Simulation summary

compound  case  method  remark  total electron impact ionisation cross-section at 70 eV [Å²]  total electron impact ionisation cross-section at 100 eV [Å²]  total electron impact ionisation cross-section at 200 eV [Å²]  total electron impact ionisation cross-section at 500 eV [Å²]  total electron impact ionisation cross-section at 1000 eV [Å²]
gaseous LaCl2(SH)  name: dichloro(sulfanyl)lanthanum  binary-encounter-Bethe (BEB) theory on G0W0 levels//ωB97X-D3(BJ)  not checked against measurements  17.0  16.0  12.0  6.77  4.03
gaseous BCl(AsH3)  name: (arsine)chloroboron  binary-encounter-Bethe (BEB) theory on G0W0 levels//ωB97X-D3(BJ)  not checked against measurements  10.9  10.2  7.59  4.23  2.51
gaseous TeH(NHtBu)  name: (tert-butylamido)hydridotellurium  binary-encounter-Bethe (BEB) theory on Hartree-Fock orbitals with an ωB97M-V threshold  not checked against measurements  18.0  17.3  13.4  7.71  4.64
gaseous AlH2  name: aluminium dihydride  binary-encounter-Bethe (BEB) theory on G0W0 levels//ωB97X-D3(BJ)  not checked against measurements  4.64  4.12  2.88  1.53  0.893
gaseous InCl2(NiPr2)  name: dichloro(diisopropylamido)indium  binary-encounter-Bethe (BEB) theory on G0W0 levels//ωB97X-D3(BJ)  not checked against measurements  30.4  29.6  23.5  13.8  8.42
gaseous WCl5(NHtBu)  name: (tert-butylamido)pentachlorotungsten  binary-encounter-Bethe (BEB) theory on Hartree-Fock orbitals with an ωB97M-V threshold  not checked against measurements  30.6  29.8  23.6  13.8  8.36
gaseous MgCp(SiMe3)  name: (cyclopentadienyl)(trimethylsilyl)magnesium  binary-encounter-Bethe (BEB) theory on G0W0 levels//ωB97X-D3(BJ)  not checked against measurements  29.0  27.4  21.0  11.9  7.15
gaseous RuClBr3  name: tribromochlororuthenium  binary-encounter-Bethe (BEB) theory on G0W0 levels//ωB97X-D3(BJ)  not checked against measurements  21.5  20.4  15.7  8.97  5.38
gaseous ZrPhCl3  name: trichloro(phenyl)zirconium  binary-encounter-Bethe (BEB) theory on G0W0 levels//ωB97X-D3(BJ)  not checked against measurements  28.3  27.2  21.2  12.3  7.38
gaseous ZrCpBr3  name: tribromo(cyclopentadienyl)zirconium  binary-encounter-Bethe (BEB) theory on G0W0 levels//ωB97X-D3(BJ)  not checked against measurements  28.8  27.3  20.8  11.9  7.13
gaseous AgI  name: silver monoiodide  binary-encounter-Bethe (BEB) theory on G0W0 levels//ωB97X-D3(BJ)  not checked against measurements  11.7  11.0  8.56  5.03  3.06
gaseous TeCl(SMe)  name: chloro(methanethiolato)tellurium  binary-encounter-Bethe (BEB) theory on G0W0 levels//ωB97X-D3(BJ)  not checked against measurements  16.0  14.9  11.1  6.19  3.67
gaseous Mg(EtCp)(NH2)  name: amido(ethylcyclopentadienyl)magnesium  binary-encounter-Bethe (BEB) theory on Hartree-Fock orbitals with an ωB97M-V threshold  not checked against measurements  21.0  20.3  16.0  9.29  5.61
gaseous nPrNH2  name: propylamine  binary-encounter-Bethe (BEB) theory on G0W0 levels//ωB97X-D3(BJ)  not checked against measurements  11.6  11.4  9.00  5.27  3.19
gaseous CuI2  name: copper diiodide  binary-encounter-Bethe (BEB) theory on G0W0 levels//ωB97X-D3(BJ)  not checked against measurements  13.6  12.9  10.3  6.29  3.93
gaseous As(OEt)3  name: triethoxyarsine  binary-encounter-Bethe (BEB) theory on G0W0 levels//ωB97X-D3(BJ)  not checked against measurements  26.4  26.0  21.0  12.4  7.57